## β1-Cu3Al (Fm-3m)
DFT (PBE) results
C$_{44}$: 100.8 GPa